First-principles data

HSE06 predicts that the (In_Sn + In_Sn) complex in rutile SnO2 (charge +1, spin 3/2, about C1 symmetry, nucleus: In with 6 O at 2.07 to 2.30 Å, part of the defect, 2.29 Å from the atom with the most spin) (remark: a lower, rearranged state exists; a state with opposed spins is lower; the ground state is unsure; the isotropic part lacks core polarization) has a smallest-magnitude principal component of the indium-115 hyperfine interaction of -32.9 MHz, a principal ¹¹⁵In hyperfine coupling constant of intermediate magnitude of -33.1 MHz and a largest-magnitude principal value of the ¹¹⁵In hyperfine tensor of -35.2 MHz. HSE06 gives Tc on In's site in bixbyite In2O3 (space group Ia-3) (charge +2, spin 1, on the In site with 6 O at a mean 2.19 Å, about C2 symmetry, nucleus: In with 6 O at 2.10 to 2.37 Å, 3.41 Å from the atom with the most spin, mean of 2 alike) (remark: the isotropic part lacks core polarization) a smallest-magnitude principal component of the indium-115 hyperfine interaction of 38.5 MHz, a principal ¹¹⁵In hyperfine coupling constant of intermediate magnitude of 38.8 MHz and a largest-magnitude principal value of the ¹¹⁵In hyperfine tensor of 43.1 MHz. HSE06 gives the (In_Hf + Y_Hf) complex in baddeleyite-type HfO2 (charge -1, spin 1/2, about C1 symmetry, nucleus: In with 7 O at 2.08 to 2.50 Å, part of the defect, 2.5 Å from the atom with the most spin) (remark: this charge is never the stable one; the isotropic part lacks core polarization) a smallest-magnitude principal component of the indium-115 hyperfine interaction of -113 MHz, a principal ¹¹⁵In hyperfine coupling constant of intermediate magnitude of -118 MHz and a largest-magnitude principal value of the ¹¹⁵In hyperfine tensor of -121 MHz.